Simulation summary

Eu3Ba3NaSi6O20 [No. 40] by DFT-r2SCAN => saturation magnetic polarisation Js 0.43 T
TiPt6Zn5 [C2/m] by DFT-r2SCAN => minimum Pt–Zn interatomic distance 2.65 Å, minimum Ti–Pt interatomic distance 2.66 Å